Crystal; Case; Theory; SiF kinetic energy perpendicular to the surface at 9.01 fs [eV]; SiF kinetic energy perpendicular to the surface at 18.86 fs [eV]; SiF kinetic energy perpendicular to the surface at 30.74 fs [eV]; SiF kinetic energy perpendicular to the surface at 45.5 fs [eV]; SiF kinetic energy perpendicular to the surface at 61.26 fs [eV]; SiF kinetic energy perpendicular to the surface at 81.16 fs [eV]
H-terminated Si(100)-(2×1) (initially one H per dimer atom) with 6.8 H atoms per nm² replaced by F; recoil ejection of SiF from the surface, individual trajectory after a 8.461 eV surface-normal kick toward the vacuum on SiF as a whole, linked to the slab by 3 Si–Si bonds, its Si located 1.51 Å below the uppermost atom, 1.18 nm² cell at 0 K; r²SCAN molecular dynamics; 7.47; 5.33; 3.39; 2.54; 2.04; 1.48